{"formula": "Mo(321): cyclo[C(CHCH₃)CHCHCHCHCH]* → cyclo[C(CHCH₂)CHCHCHCHCH]* + H*", "xc": "r²SCAN+rVV10//rev-vdW-DF2", "remark": "not checked against measurements", "ΔE_rxn (species adsorbed separately) [eV]": -0.61}
{"formula": "clean AlN(101̄0) surface", "case": "surface Al atom (bonded to 3 N, and to C of the adsorbate; 0.1 Å above the adsorbate-free surface's top heavy atom; one of 2 alike) beside intact adsorbed InMe3, θ = 1.08 nm⁻²", "xc": "r²SCAN ΔSCF on r²SCAN+rVV10 geometries", "remark": "its lab check passed, but had no case like this; partly dissociated, with a bond stretched by over 18%; its calibration, in a metal, may not carry over; at best metastable, as a reacted form is lower", "Al 2p3/2 BE (vs. E_vac of the adsorbate-free surface, one-point calibration to experiment) [eV]": 77.44}
{"formula": "amorphous In-Ga-Zn-O (In:Ga:Zn = 2:2:1)", "case": "O atom (neighbours Ga at 1.94 Å (which has 5 O), In at 2.05 Å (4 O), In at 2.17 Å (6 O), In at 2.34 Å (6 O)), defect-free quenched configuration #7", "xc": "HSE06 ΔSCF on r²SCAN geometries", "remark": "not checked against measurements; a learned potential made the glass", "oxygen 1s core-level binding energy minus its mean value in the film without defects [eV]": 0.49}
{"formula": "clean Si-terminated NiSi(001) surface (MnP-type structure)", "case": "(Ni) subsurface layer 0.59 Å below the top layer as cut, p(1×1) cell", "xc": "r²SCAN + Boltzmann transport", "remark": "this method missed its lab check on pure metals; the bare face reconstructs in a wider cell", "1 - p (0 for a specular surface)": 0.219, "surface-scattering contribution to the resistivity–thickness product per surface, thick-film limit, averaged over current directions [μΩ cm nm]": 3.86, "(ρ − ρ_bulk)·d per surface of a thick film, current parallel to [010] [μΩ cm nm]": 6.76, "(ρ − ρ_bulk)·d per surface of a thick film, current parallel to [100] [μΩ cm nm]": 0.96, "surface diffuseness 1 − p of the unrelaxed structure (0 = fully specular)": 0.189, "dρ/d(1/t) per surface in the thick-film limit for specularity parameter p = 0 [μΩ cm nm]": 17.67}
{"formula": "F_O in a-InGaZnO₄", "case": "O site coordinated by one Zn (1.97 Å), one Ga (2.01 Å) and two In (2.11, 2.54 Å) in the pristine host", "xc": "hybrid DFT (HSE06)", "remark": "a learned potential made the glass; not checked against measurements; one site in one model", "reaction energy for filling the oxygen vacancy with ½F₂ (charge state 0 → +1, Fermi level at the CBM, negative if favorable) [eV]": -4.50, "reaction energy for filling the oxygen vacancy with ½F₂ (charge state +2 → +1, Fermi level at the CBM, negative if favorable) [eV]": -4.94}
{"formula": "Si(111), with one H on each top Si atom", "case": "etch step (*Si)3Si• + SF4(g) → (*Si)3SiF + SF3(g) (the dangling bond taking F from SF4), 1.15 nm² cell", "xc": "HSE06-D3(BJ)//r²SCAN+rVV10 with a ωB97M-V cluster correction", "remark": "not checked against measurements; a structure isn't fully relaxed", "reaction energy from separated reactants to separated products [eV]": -1.71}
{"formula": "2,2,6,6-tetramethyl-3,5-heptanedione (enol) adsorbed on bare W(110)", "case": "associative (non-dissociative) adsorption at 0.67 nm⁻²", "xc": "r²SCAN+rVV10", "deformation energy of the surface [eV]": 0.42, "adsorbate strain energy (distortion/interaction analysis) [eV]": 3.66, "adsorbate-surface interaction energy E_int at the adsorbed geometry [eV]": -7.22, "nonlocal dispersion contribution to the adsorption energy [eV]": -1.22}
{"formula": "aqueous reaction HCl + [Si(OH)3(OGa(OH)3)]⁻ → Si(OH)4 + [GaCl(OH)3]⁻", "case": "non-ionized species at 1 mol·L⁻¹ in pure water, solvent not modeled explicitly", "xc": "ωB97M-V/C-PCM//B3LYP-D4", "remark": "checked against only a few measurements", "reaction free energy at 25 °C [kJ mol⁻¹]": -56.0}
{"formula": "(101̄0) face of β-Si₃N₄, initially adsorbate-free, following HF uptake of 3.0 molecules/nm²", "case": "1.32 nm² supercell", "xc": "r²SCAN+rVV10", "remark": "a rebuilt layer, which a real surface needn't reach", "q_N from Bader analysis before modification, averaged over surface N that will bond to 1 added H [e]": -2.28, "mean atoms-in-molecules (AIM) Bader charge after the modification for surface N having 1 added H in its coordination shell [e]": -2.03, "initial mean bond distance to back-bonded Si neighbours, intact bonds, for surface N that takes up 1 added H [Å]": 1.614, "mean bond distance from surface N carrying 1 added H to its back-bonded Si neighbors, intact bonds, after modification [Å]": 1.698}
{"formula": "gaseous SnFBr", "case": "name: bromofluorotin", "xc": "ωB97M-V//ωB97X-D3(BJ)", "remark": "not checked against measurements", "vertical ionization energy [eV]": 10.23, "first adiabatic ionization energy [eV]": 10.10, "vertical electron affinity [eV]": 1.22, "adiabatic electron affinity Eea [eV]": 1.43, "anion vertical electron detachment energy (VEDE) [eV]": 1.56}
{"formula": "clean Ru(0001)", "case": "reaction Ru(tmm)(CO)3 → C7H5O3Ru* + H* (by C-H scission; Ru(tmm)(CO)3 = tricarbonyl(trimethylenemethane)ruthenium) at a full inhibitor layer of methanesulfonic acid (bound by MeSO3H → CH3SO3* + ½ H2; 5.7 per nm²), surface cell area 1.57 nm²", "xc": "rev-vdW-DF2//r²SCAN+rVV10", "remark": "not checked against measurements; a higher saddle may lie on the way; an inhibitor lifts off the surface, over an unknown barrier; includes a rearrangement of the surface; the inhibitors move aside, over an unknown barrier", "ETS − E(separated reactants) [eV]": 2.34, "activation energy from the adsorbed state [eV]": 2.67, "transition-state energy difference between the inhibited and uninhibited surfaces (inhibited − uninhibited, each at its best site) [eV]": 5.38}
{"formula": "Ti→Al substitution (Ti in place of Al) at the Σ3 (111)[11̄0] symmetric tilt GB in CsCl-structure RuAl", "case": "area per solute atom of 0.62 nm²", "xc": "DFT (r2SCAN)", "remark": "not checked against measurements", "lowest segregation energy, referenced to a substitutional site in bulk RuAl (negative values favour segregation) [eV]": 0.27}
{"formula": "amorphous SiO₂ with an amorphous Y₂O₃ overlayer", "case": "mean line of the regular O atoms inside the amorphous SiO2 in a stack", "xc": "HSE06 ΔSCF", "remark": "one small model of the interface; includes this model's interface dipole", "ΔEB(O 1s) referenced to the average line position inside the a-Y₂O₃ layer [eV]": 3.43}
{"formula": "the gas-phase dissociative electron attachment e⁻ + LaH(NHMe)2 → LaH(NHMe) + NHMe⁻", "xc": "PBE0-D3(BJ)//ωB97X-D3(BJ)", "remark": "not checked against measurements", "0 K thermochemical threshold energy [eV]": 3.36}
{"formula": "amorphous In-Ga-Zn-O (In:Ga:Zn = 3:1:2)", "case": "Ga atom (bonded to 5 O at 1.87 to 2.00 Å), defect-free quenched configuration #6", "xc": "r²SCAN with semicore states", "remark": "such values missed their lab check; a learned potential made the glass", "C_Q(⁷¹Ga) [MHz]": 10.9}
{"formula": "calcium digermanide", "sg": "P6₃mc, hexagonal", "case": "relaxed using the r2SCAN functional", "xc": "r²SCAN+SOC + Boltzmann transport with a constant mean free path", "remark": "not checked against measurements", "[ρ(B) − ρ(0)]/ρ(0) (orbital, B ⊥ J, mean of three axes, Bλ = 100 T nm) [%]": 2.3, "[ρ(B) − ρ(0)]/ρ(0) (orbital, B ⊥ J, mean of three axes, Bλ = 1000 T nm) [%]": 120, "longitudinal orbital MR ratio [ρ(B) − ρ(0)]/ρ(0) at Bℓ = 100 T nm, three-axis mean [%]": 0.70, "longitudinal orbital MR ratio [ρ(B) − ρ(0)]/ρ(0) at Bℓ = 1000 T nm, three-axis mean [%]": 16}